crystal; symmetry; theory; result
ReB2C; C2/m; r2SCAN; "density 10.02 g/cm³; energy above competing phases 1030 meV/atom; cohesive energy 6.20 eV/atom; states at Fermi level 0.31 per eV per atom"
KPt6B4; P-3m1; r2SCAN; "width of the hyperbolic range of photon energy 0.00 eV; chroma C* 6; lightness L* 74; redness a* 0.00; yellowness b* 6; least plasma energy over polarisations 3.93 eV"